Calculated properties

BEEF-vdW predicts that Cu2Ni3Co [P3m1, no. 156] (remark: doubtful: it includes the strain energy of another functional's geometry) has a ΔHf of 0.0 eV/atom.